Calculated properties

Li₄InGe (lithium indium germanide) (P6̄m2, No. 187)
functional: PW91
DOS within ~0.2 eV of E_F: 0.325 states/eV per atom

In₂CuSn intermetallic (P3m1, No. 156)
functional: PET-OMat-S (machine-learned potential)
remark: doubtful: it relaxed to a cell whose proportions differ from the given one's by over 8%; without LO-TO splitting
highest Γ-point phonon frequency: 156 cm^-1